Calculated properties

| Crystal | Symmetry | Theory | net magnetization [μB/atom] |
|---|---|---|---|
| B3 In1 O6 | R-3, no. 148 | r2SCAN | 0.00 |
| Si2 Te3 | R-3m, no. 166 | r²SCAN+D4 | 0.00 |